Computed values

formula	space group	case	theory	remark	result
amorphous In-Ga-Zn oxide (In:Ga:Zn = 10:1:1)	-	O atom (bonded to 3 In and 1 Zn; 3.21 Å from the defect) at an O vacancy (charge 0; the missing O was bonded to 3 In and 1 Zn; nearest metals In at 2.1 Å, In at 2.1 Å, Zn at 2.6 Å, In at 2.9 Å and Zn at 3.7 Å)	r²SCAN	not checked against measurements; a learned potential made the glass; with the core hole its sign may differ	initial-state O 1s binding-energy shift (relative to its element's mean in the defect-free film) 0.45 eV; initial-state O 1s binding-energy shift (relative to the same atom without the defect) 0.25 eV
OH-terminated α-cristobalite SiO₂(101) with 4.9 single Si-OH groups per nm²	-	band of the C-O stretch of O bonded to C and Hf (mixed with the rock of CH3 bonded to C; the lower in wavenumber of 2 such; 2 modes per cell) at the reacting site after the step O-H* + Hf(OiPr)4 → O-Hf(OiPr)3* + iPrOH, 1.6 nm² surface cell	PBEsol	such values missed their lab check in r2SCAN+rVV10; another conformer than in r2SCAN+rVV10; the product may have lower forms	harmonic wavenumber (intensity-weighted mean) 988 cm-1
unsupported (101) nanosheet comprising 4 cationic layers of orthorhombic Pca21-Hf₀.₅Zr₀.₅O₂	-	polarization along the c axis, alternating Hf/Zr layers, OH⁻ added to the positive side and H⁺ to the negative side, 1 of each per 37 Å² surface cell	r2SCAN on r2SCAN+rVV10 geometries	not checked against measurements; sensitive to the arrangement of H	vacuum level at the polarization's positive face minus that at its negative face -0.16 eV
wurtzite ZnO(101̄0) face after fluorination to 11.9 F atoms per nm²	-	N atom (bonded to 2 H and C, and to Zn of the surface; donating an H bond to F) of intact adsorbed aniline, at a coverage of 0.75/nm²	PBEsol ΔSCF on r2SCAN+rVV10 geometries	its lab check passed, but had no case like this; the surface is metastable, as it has a lower form; a bond of the surface opens	core-level N 1s binding energy (from the vacuum level of the adsorbate-free surface, calibrated to one measured line) 407.03 eV
O-atom transfer IrCl₃(g) + N₂O(g) → IrOCl₃(g) + N₂(g)	-	-	transition-state theory with Eckart tunneling on PW6B95-D3(BJ)//ωB97X-D3(BJ)	the same calculation in ωB97M-V missed its lab check on rates; needs a change of spin, so may be far slower; strong spin-orbit coupling is left out; a far lower saddle may exist	log10 of the rate constant in cm³ molecule⁻¹ s⁻¹ (100 °C, triplet path, high-pressure limit) -20.8; log10 of the rate constant in cm³ molecule⁻¹ s⁻¹ (200 °C, triplet path, high-pressure limit) -19.2; log10 of the rate constant in cm³ molecule⁻¹ s⁻¹ (300 °C, triplet path, high-pressure limit) -18.0; log10 of the rate constant in cm³ molecule⁻¹ s⁻¹ (400 °C, triplet path, high-pressure limit) -17.2
Si–C bond oxidation by H₂SO₅ in aqueous solution for the Si(OH)F₂-CH₃ cluster model of low-k organosilicate glass	-	stepwise oxidation by 1 molar preassociated etchant with 3 added explicit waters	PBE0-D3(BJ)/SMD//B3LYP-D4	this method missed its lab check; B3LYP-D4 and ωB97M-V disagree, so the saddle may be misplaced	Gibbs energy barrier at 25 °C (largest rise from the reactants or any minimum reached first) 123.2 kJ/mol; log10 of the Eyring rate per bond in s⁻¹ (25 °C, 1 mol/L of preassociated etchant) -8.8
gas-phase reaction AlMeCl2(PH3) → AlMeCl2 + PH3	-	-	a collision-limit estimate on CCSD(T)//PBE0-D3(BJ)	not checked against measurements	log10 of an upper bound on the high-pressure rate constant in s⁻¹ (200 °C) 11.1; log10 of an upper bound on the high-pressure rate constant in s⁻¹ (300 °C) 12.2; log10 of an upper bound on the high-pressure rate constant in s⁻¹ (400 °C) 13.0
SrZrO₃ (perovskite, 8 f.u.) with W-for-Zr substitution (×1) and Sr vacancy (×1)	-	lowest-energy configuration found, zero stress, space group P1	r2SCAN+rVV10	not checked against measurements	effective coordination number of Zr 5.9; largest displacement of Zr from its ideal site 0.12 Å; mean bond length of W 1.930 Å; shortest bond of W 1.905 Å; effective coordination number of W 6; largest displacement of W from its ideal site 0.05 Å
clean m-ZrO₂(1̄11)	-	C atom (in C6H18N3Zr; bonded to 3 H and N; C-N 1.47 Å; one of 5 alike) of reacted Zr(NMe2)4 (split into C6H18N3Zr (on O and Zr) and C2H6N (on Zr)), at a coverage of 0.75/nm²	PBEsol ΔSCF on r2SCAN+rVV10 geometries	not checked against measurements; other products may be lower	core-level C 1s binding-energy shift (relative to C bonded to 3 H and N in gaseous Zr(NMe2)4, a mean over 8 such atoms) -0.34 eV
HfO₂	Pca2₁, no. 29	C_{O}–La_{Hf}, charge 0, spin 1/2, on the O site with 4 Hf at a mean 2.18 Å, about C1 symmetry, nucleus: La with 7 O at 2.28 to 2.77 Å and 1 C at 2.58 Å, part of the defect, 2.58 Å from the atom with the most spin	HSE06	the electron may be partly the host's own	net spin on the atom (in its Voronoi cell) 0.016 electrons; net p spin on the atom (in its PAW sphere) 0.002 electrons; net d spin on the atom (in its PAW sphere) 0.006 electrons; net f spin on the atom (in its PAW sphere) 0.003 electrons
*MoOF₄ → *MoOF₃ + *F on Mo(110) predosed with fluorine to 10.7 atoms nm⁻²	-	supercell area of 1.12 nm²	RPBE//rev-vdW-DF2	the layer rearranges into a higher form than its reference, and a lower one may exist; an adsorbed state may be short-lived; the layer has a lower arrangement that the search missed	activation barrier from the adsorbed reactant 0.16 eV
Si–N bond-breaking step in the wet etching of SiCN (modeled by the Si(CH₃)₃-NHSiH₃ cluster) by aqueous HO₂⁻ with retention of the etchant's O–O bond	-	direct reaction in 1 M etchant without forming an adduct, 3 extra explicit solvent waters	PBE0-D3(BJ)/SMD//B3LYP-D4	this method missed its lab check	Gibbs energy of the reactant complex relative to the separated reactants (25 °C) 21.9 kJ/mol; Gibbs energy of the transition state relative to the separated reactants (Si-O forms, Si-N breaks and H transfer, 25 °C) 85.1 kJ/mol; Gibbs energy of the product complex relative to the separated reactants (25 °C) -2.8 kJ/mol
oxygen vacancy in amorphous indium–silicon oxide (In:Si atomic ratio 14:1)	-	mean across sites	HSE06	a learned potential made the glass; not checked against measurements	lowest single-hop barrier (charge +2, the vacancy moves) 0.54 eV
pristine Cu(111)	-	C atom (in C2H6Al; bonded to 3 H and Al; one of 2 alike) of the adsorbed product of the step AlHMe2 → AlMe2* + H*, at a coverage of 1.14/nm²	PBEsol ΔSCF on r2SCAN+rVV10 geometries	its lab check passed, but had no case like this; the product may have lower forms	core-level C 1s binding energy (from the Fermi level, calibrated to one measured line) 283.08 eV
non-crystalline In–Ga–Zn oxide with [In]:[Ga]:[Zn] = 3:1:1	-	O atom (bonded to 3 In and 1 Zn; 3.46 Å from the defect) at interstitial H (charge -1; as H on metal; nearest metals Zn at 1.6 Å, In at 2.0 Å, In at 2.7 Å, Ga at 3.1 Å and In at 3.4 Å)	HSE06 on r2SCAN geometries	such values missed their lab check; a learned potential made the glass; usually not the lowest form at this charge; the sign means little, as η is near 1	quadrupole coupling C_Q of ¹⁷O 2.40 MHz
amorphous In-Zn oxide (In:Zn = 5:1)	-	In atom (bonded to 5 O; 3.36 Å from the defect) at an O vacancy with one H 2.8 Å away (charge -1; as H on metal; the missing O was bonded to 3 In; the metals nearest to the vacant site are In at 1.5 Å, In at 1.9 Å, In at 2.3 Å, In at 2.8 Å and In at 3.4 Å)	r²SCAN	not checked against measurements; a learned potential made the glass; metals trap two of the electrons, and in HSE06 such forms are almost never as stable as charge +1; without the cell's charged background, about 0.2 eV higher per unit of positive charge; with the core hole its sign may differ	initial-state In 1s binding-energy shift (relative to its element's mean in the defect-free film) 0.29 eV; initial-state In 1s binding-energy shift (relative to the same atom without the defect) 0.21 eV